{"formula": "rhombohedral Mg4Pd3CuGeSb3", "sg": "R3m, No. 160", "xc": "r²SCAN+rVV10", "enthalpy of formation [eV/atom]": -0.5}
{"formula": "trigonal PtRe2O6", "sg": "P-31m, No. 162", "xc": "r²SCAN", "enthalpy of formation [eV/atom]": -1.3}